Calculated properties

tetragonal Rh1 Ta5 [P4/mmm] by PBEsol → volume 16.9 Å³/atom
hexagonal Mg1 Mo1 N2 [P6<sub>3</sub>/mmc], +0.8% axial strain in the [11-20] direction by PET-OMat-S+D3(BJ) (machine-learned potential) → energy relative to the unstrained cell 0.908 meV/atom, uniaxial stress, positive in tension 3.974 GPa